r2SCAN+rVV10 gives the neutral Cd vacancy in Cd2Rb2OSe2 (C2/m, No. 12) (28-atom cell, μ_i = μ_i(pure element)) (remark: doubtful: it includes the strain energy of another functional's geometry) a defect formation enthalpy ΔH_f of 3.9 eV.
BLYP predicts that a neutral H interstitial in Cr2SrAs2 (I4/mmm, No. 139) (25-atom cell, μ_i = μ_i(pure element)) (remark: not the ground state; doubtful: it includes the strain energy of another functional's geometry) has a defect formation enthalpy ΔH_f of 0.4 eV.